Calculated properties

crystal, space group, case, functional, remark, result
Co4AlB, I422, 120° spiral spin structure, DFT-PBEsol, -, average nearest-neighbor distance ⟨dNN⟩ 2.230 Å
CeIrSn3, I4mm, constrained to the CeIrGe3 lattice, DFT-PBEsol, -, average nearest-neighbor distance ⟨dNN⟩ 2.548 Å; average Sn-site bond length (first coordination sphere) 2.538 Å
LaSn2BiO6, R-3, on the lattice of LaSn2TaO6, DFT (r2SCAN), -, average nearest-neighbor distance ⟨dNN⟩ 2.157 Å; mean bond length between the Bi site and its 6 nearest neighbours 2.093 Å
Cs4CuAuAs2, C2/m, constrained to the Cs4CuAgAs2 lattice, DFT (r2SCAN), -, average nearest-neighbor distance ⟨dNN⟩ 3.023 Å; mean bond length between the Au site and its 2 nearest neighbours 2.508 Å
Ti5Al3C, P63/mcm, constrained to the Zr5Al3C lattice, DFT (r2SCAN), -, average nearest-neighbor distance ⟨dNN⟩ 2.570 Å; average Ti-site bond length (first coordination sphere) 2.692 Å
SrPbGeSe4, Ama2, sheared by +2.4% between the [100] and [010] axes, DFT (r2SCAN), -, average nearest-neighbor distance ⟨dNN⟩ 2.547 Å; shortest bond length from Se to its first coordination sphere 2.364 Å; longest Se bond length in the first coordination shell 2.377 Å
HfPtS3Te, P3m1, "+4.5% [0001] uniaxial strain, lateral dimensions fixed", r²SCAN+rVV10, -, average nearest-neighbor distance ⟨dNN⟩ 2.533 Å; shortest bond length from Hf to its first coordination sphere 2.548 Å; longest Hf bond length in the first coordination shell 2.565 Å
PuGe2, C2/c, "+2.25% [001] uniaxial strain, lateral dimensions fixed", DFT-PBEsol, "doubtful: the cells may differ in a second way, such as a distortion that only some of them made, so their differences needn't come from the stated change", average nearest-neighbor distance ⟨dNN⟩ 2.647 Å; shortest bond length from Ge to its first coordination sphere 2.444 Å; longest Ge bond length in the first coordination shell 2.552 Å
ZrCd2, I41/amd, "-2.25% biaxial strain in the (001) plane, other dimensions held", DFT (r2SCAN), -, average nearest-neighbor distance ⟨dNN⟩ 3.022 Å; shortest bond length from Cd to its first coordination sphere 3.022 Å; longest Cd bond length in the first coordination shell 3.098 Å
Ag6CdGa, P4/mmm, constrained to the Ag6ZnGa lattice, DFT (r2SCAN), -, average nearest-neighbor distance ⟨dNN⟩ 2.834 Å; mean bond length between the Cd site and its 12 nearest neighbours 2.895 Å
Pd5AuAgIn5, Cm, "+1% biaxial strain in the (100) plane, other dimensions held", DFT (r2SCAN), -, average nearest-neighbor distance ⟨dNN⟩ 2.773 Å; shortest bond length from Pd to its first coordination sphere 2.747 Å; longest Pd bond length in the first coordination shell 2.922 Å
BaIrCu2, R-3m, constrained to the BaNiCu2 lattice, DFT (r2SCAN), -, average nearest-neighbor distance ⟨dNN⟩ 2.597 Å; mean bond length between the Ir site and its 6 nearest neighbours 2.439 Å
Bi2Se2Te, R3m, "+3% (0001) biaxial strain, out-of-plane dimension fixed", HSE06+D3, -, average nearest-neighbor distance ⟨dNN⟩ 2.992 Å; shortest bond length from Se to its first coordination sphere 2.890 Å; longest Se bond length in the first coordination shell 3.125 Å
Ru3Co, Immm, on the lattice of Fe3Co, DFT (r2SCAN), -, average nearest-neighbor distance ⟨dNN⟩ 2.373 Å; mean bond length between the Ru site and its 8 nearest neighbours 2.490 Å
Na2ZnBr2I2, P1, constrained to the Ag2ZnBr2I2 lattice, DFT-PBEsol, -, average nearest-neighbor distance ⟨dNN⟩ 2.556 Å; mean bond length between the Na site and its 4 nearest neighbours 2.910 Å
TlGaF6, R-3, on the lattice of InGaF6, DFT (r2SCAN), doubtful: two programs disagree under PBEsol, average nearest-neighbor distance ⟨dNN⟩ 1.928 Å
ordered Sc2In0.5Al0.25Ga0.25, Imm2, "+4.5% (100) biaxial strain, out-of-plane dimension fixed", DFT (r2SCAN), -, average nearest-neighbor distance ⟨dNN⟩ 2.994 Å; shortest bond length from Al to its first coordination sphere 2.941 Å; longest Al bond length in the first coordination shell 3.407 Å
Cr2B3, Cmcm, "+1% [010] uniaxial strain, lateral dimensions fixed", DFT (r2SCAN), -, average nearest-neighbor distance ⟨dNN⟩ 1.914 Å; shortest bond length from B to its first coordination sphere 1.706 Å; longest B bond length in the first coordination shell 1.769 Å
CaAuGa, Pnma, sheared by +5.4% between the [001] and [100] axes, DFT (r2SCAN), -, average nearest-neighbor distance ⟨dNN⟩ 2.773 Å; shortest bond length from Ca to its first coordination sphere 3.021 Å; longest Ca bond length in the first coordination shell 3.838 Å
Cu2CdSnSe4, Pmm2, sheared by +4.5% between the [001] and [010] axes, DFT (r2SCAN), -, average nearest-neighbor distance ⟨dNN⟩ 2.452 Å; shortest bond length from Se to its first coordination sphere 2.389 Å; longest Se bond length in the first coordination shell 2.726 Å
ordered Hf0.5Ti0.5S0.5SeTe0.5, Pm, sheared by +2.25% between the [001] and [010] axes, r²SCAN+D3(BJ), "doubtful: the cells may differ in a second way, such as a distortion that only some of them made, so their differences needn't come from the stated change", average nearest-neighbor distance ⟨dNN⟩ 2.543 Å; shortest bond length from Hf to its first coordination sphere 2.507 Å; longest Hf bond length in the first coordination shell 2.872 Å
Zr3CrAl2C2, P3m1, constrained to the Ta3CrAl2C2 lattice, DFT-PBEsol, -, average nearest-neighbor distance ⟨dNN⟩ 2.260 Å; mean bond length between the Zr site and its 3 nearest neighbours 2.188 Å
Ag2TcFCl5, I4mm, on the lattice of K2TcFCl5, DFT (r2SCAN), -, average nearest-neighbor distance ⟨dNN⟩ 2.305 Å; mean bond length between the Ag site and its 12 nearest neighbours 3.461 Å
Ni5Cu, P-6m2, "+1.5% biaxial strain in the (0001) plane, other dimensions held", DFT-PBEsol, -, average nearest-neighbor distance ⟨dNN⟩ 2.466 Å; shortest bond length from Cu to its first coordination sphere 2.490 Å; longest Cu bond length in the first coordination shell 2.522 Å
NiCu, Pm-3m, constrained to the IrCu lattice, DFT (r2SCAN), -, average nearest-neighbor distance ⟨dNN⟩ 2.558 Å; mean bond length between the Ni site and its 8 nearest neighbours 2.558 Å
IrTe6Br3, R-3c, "+1.5% [0001] uniaxial strain, lateral dimensions fixed", r²SCAN+rVV10, -, average nearest-neighbor distance ⟨dNN⟩ 2.760 Å; shortest bond length from Ir to its first coordination sphere 2.683 Å; longest Ir bond length in the first coordination shell 2.683 Å
SrO2, C2/c, +0.75% shear strain between [010] and [001], hybrid DFT (HSE06), -, average nearest-neighbor distance ⟨dNN⟩ 1.833 Å; shortest bond length from O to its first coordination sphere 1.478 Å; longest O bond length in the first coordination shell 1.478 Å
VZn2, C2/m, on the lattice of VAu2, DFT (r2SCAN), -, average nearest-neighbor distance ⟨dNN⟩ 2.797 Å; mean bond length between the Zn site and its 12 nearest neighbours 2.840 Å
In3Ga2Sb5, I-4m2, +4.5% shear strain between [110] and [001], DFT (r2SCAN), -, average nearest-neighbor distance ⟨dNN⟩ 2.728 Å; shortest bond length from In to its first coordination sphere 2.800 Å; longest In bond length in the first coordination shell 2.835 Å
B2 RhIn, -, "+3% (001) biaxial strain, out-of-plane dimension fixed", DFT (r2SCAN), -, average nearest-neighbor distance ⟨dNN⟩ 2.835 Å; shortest bond length from Rh to its first coordination sphere 2.835 Å; longest Rh bond length in the first coordination shell 2.835 Å
Ta4Os2NiPdSn4, I-4, "+3% (001) biaxial strain, out-of-plane dimension fixed", hybrid DFT (HSE06), -, average nearest-neighbor distance ⟨dNN⟩ 2.653 Å; shortest bond length from Pd to its first coordination sphere 2.717 Å; longest Pd bond length in the first coordination shell 2.768 Å
AsNS2Cl6, Immm, constrained to the SbNS2Cl6 lattice, HSE06+D3, -, average nearest-neighbor distance ⟨dNN⟩ 2.017 Å; mean bond length between the As site and its 6 nearest neighbours 2.250 Å